{"compound": "C14H17BF2N4", "space_group": "#2", "method": "r2SCAN+rVV10", "mean Bader effective charge Q_B of C [e]": 0.20, "mean Bader effective charge Q_B of H [e]": 0.05, "mean Bader effective charge Q_B of B [e]": 2.42, "mean Bader effective charge Q_B of N [e]": -1.11, "mean Bader effective charge Q_B of F [e]": -0.86}
{"compound": "Ge4MnO12Y2", "space_group": "#67", "method": "r2SCAN+U", "mean Bader effective charge Q_B of Y [e]": 2.31, "mean Bader effective charge Q_B of Mn [e]": 1.58, "mean Bader effective charge Q_B of Ge [e]": 2.48, "mean Bader effective charge Q_B of O [e]": -1.34}
{"compound": "HgLu2O4", "space_group": "#12", "method": "r2SCAN", "mean Bader effective charge Q_B of Lu [e]": 2.20, "mean Bader effective charge Q_B of Hg [e]": 0.87, "mean Bader effective charge Q_B of O [e]": -1.32}
{"compound": "Ag", "method": "r2SCAN", "mean Bader effective charge Q_B of Ag [e]": 0.00}
{"compound": "Rh4Sb3Sr2", "space_group": "#64", "method": "r2SCAN", "mean Bader effective charge Q_B of Sr [e]": 1.33, "mean Bader effective charge Q_B of Rh [e]": -0.69, "mean Bader effective charge Q_B of Sb [e]": 0.04}
{"compound": "Ag6F12Ti", "space_group": "#148", "method": "r2SCAN", "mean Bader effective charge Q_B of Ag [e]": 0.98, "mean Bader effective charge Q_B of Ti [e]": 2.53, "mean Bader effective charge Q_B of F [e]": -0.70}
{"compound": "CePd2Si2", "space_group": "I4/mmm", "method": "r2SCAN", "mean Bader effective charge Q_B of Ce [e]": 1.59, "mean Bader effective charge Q_B of Pd [e]": -0.76, "mean Bader effective charge Q_B of Si [e]": -0.04}
{"compound": "FeNbTe2", "space_group": "#53", "method": "r2SCAN+rVV10", "mean Bader effective charge Q_B of Fe [e]": 0.10, "mean Bader effective charge Q_B of Nb [e]": 1.02, "mean Bader effective charge Q_B of Te [e]": -0.56}
{"compound": "defect stannite ZnIn2Se4", "space_group": "I-42m", "method": "r2SCAN+rVV10", "mean Bader effective charge Q_B of Zn [e]": 0.80, "mean Bader effective charge Q_B of In [e]": 1.13, "mean Bader effective charge Q_B of Se [e]": -0.76}
{"compound": "GaLa2Si3", "space_group": "#25", "method": "r2SCAN", "mean Bader effective charge Q_B of La [e]": 1.39, "mean Bader effective charge Q_B of Ga [e]": -0.50, "mean Bader effective charge Q_B of Si [e]": -0.76}
{"compound": "CuHf2In2Ni3", "space_group": "#156", "method": "r2SCAN", "mean Bader effective charge Q_B of Hf [e]": 1.62, "mean Bader effective charge Q_B of Ni [e]": -0.89, "mean Bader effective charge Q_B of Cu [e]": -0.68, "mean Bader effective charge Q_B of In [e]": 0.06}
{"compound": "NaCaAlF6·H2O", "space_group": "#15", "method": "r2SCAN", "mean Bader effective charge Q_B of Na [e]": 0.92, "mean Bader effective charge Q_B of Ca [e]": 1.71, "mean Bader effective charge Q_B of Al [e]": 2.64, "mean Bader effective charge Q_B of O [e]": -1.26, "mean Bader effective charge Q_B of H [e]": 0.63, "mean Bader effective charge Q_B of F [e]": -0.88}